First-principles data

crystal & space group & system & functional & remark & CBM depth below vacuum [eV] & lab value \\
\hline
1T-HfSe$_2$ & #164 & sheet, 2-layer & LDA & - & 5.3 & - \\
monoclinic NaOH & P21/m & (010) surface, 8.4 Å film & r²SCAN & - & 1.1 & - \\
SnSSe & #8 & sheet, 1L & PBE+D3(BJ) & doubtful & 5.2 & - \\
Na$_2$TaNbO$_6$ (11$\bar{2}$0) surface & #148 & 8.2-Å-thick slab & GGA-PBE & - & 4.0 & - \\
wurtzite MgTe & P63mc & (11-20) surface, 20.5 Å film & r²SCAN & - & 2.9 & - \\
CdCl$_2$ & #166 & sheet, 3-layer & PBE0@PBE & - & 3.6 & - \\
Rb$_3$Bi & - & (0001) film, ~12 Å thick, outermost Rb replaced by Na & WC & - & 3.0 & - \\
Mg$_2$SnS$_3$ (10$\bar{1}$0) surface & #164 & 16.4-Å-thick slab & HSE06@PBE & - & 2.9 & - \\
Cd5S3Se2 & I-4m2 & (100) surface, 4.2 Å film & r²SCAN & - & 3.7 & - \\
Si$_2$GeSn (11$\bar{2}$0) surface & #160 & 8.2 Å film with H-terminated surfaces & rSCAN & - & 3.3 & - \\
Mg$_2$SSe (11$\bar{2}$0) surface & #160 & 4.1-Å-thick slab & GGA-PBE & - & 3.2 & - \\
CdHgTe2 & R3m & (11-20) surface, 6.9 Å film & HSE & - & 3.7 & - \\
SrSnS$_3$ (010) surface & #62 & 5.8-Å-thick slab & LDA & - & 4.9 & - \\
Cd$_2$ZnS$_3$ (100) surface & #5 & 18.0-Å-thick slab & PBE0@PBE & - & 3.8 & - \\
LaSbTe (100) surface & #129 & 8.8-Å-thick slab & GGA-PBEsol & - & 4.3 & - \\
cubic ScN (001) surface & - & 11.3-Å-thick slab & LAK & - & 3.2 & - \\
MgAgAs-type ScAuSn (110) surface & - & 4.5-Å-thick slab & vdW-DF-C09 & - & 3.6 & - \\
SnGeS$_2$ & #26 & sheet, 1L & rev-vdW-DF2 & doubtful & 3.3 & - \\
diamond-cubic Ge (110) surface & - & 6.1 Å film with H-terminated surfaces & r²SCAN & - & 3.2 & - \\
alpha-PbO2-type GeO2 & Pbcn & (100) surface, 8.6 Å film & GGA-PBEsol & - & 6.6 & - \\
SnPtS$_4$ & - & sheet & HSEsol & - & 4.6 & - \\
Al2B3P5 & Cm & (010) surface, 6.8 Å film & LDA & - & 4.9 & - \\
zinc-blende GaSb (110) surface & - & 11.0-Å-thick slab & GGA-PBEsol & - & 4.0 & electron affinity 4.06 eV (single crystal, (110) face, photoelectric threshold minus gap) \\
WMoS2Se2 & Pm & sheet, 3 layers & PBE+D3(BJ) & - & 4.1 & - \\